Within DFT (r2SCAN), a 2D slab of Hf3S3Se5Ta is found to have a work function of 5.07 eV.

A 2D slab of Mo3SeTe7W was studied in DFT-PBE (remark: doubtful), where its work function equals 3.73 eV.

Within DFT (r2SCAN), a 2D slab of SSnTe (remark: doubtful) is found to have a work function of 5.63 eV.

A 2D slab of Ge2SSe3 was studied in DFT-PBE (remark: doubtful), where its work function equals 5.62 eV.

Within PBE+SOC, a sheet of NiTa2S4 (on the lattice of LiTa2S4) is found to have a work function of 5.60 eV.

A sheet of WTaSTe3 was studied in DFT (r2SCAN) (remark: doubtful), where its work function equals 4.81 eV.

Within DFT-PBEsol, a 2D slab of SSe3SnTi (remark: doubtful) is found to have a work function of 5.71 eV.

A 2D slab of NbPdSe6Ta (constrained to the PdTaNbS6 lattice) was studied in DFT-PBE, where its work function equals 5.01 eV.